- orthorhombic NbV2Mn6 (space group Fmmm, No. 69): r²SCAN highest magnetic moment on any atom 3.42 μ_B, μ_0M_s 0.00 T, magnitude of the spin polarisation P at the Fermi energy 0.00 %
- Mg2WSe4 (space group P3m1): r²SCAN+rVV10 cell volume per atom 21.0 Å^3/atom
- monoclinic MgRu5 (space group C2/m, No. 12): r²SCAN magnetization M 0.00 μB/atom
- HfRh6Zn5 (space group Cmmm): r²SCAN bulk elastic modulus 196 GPa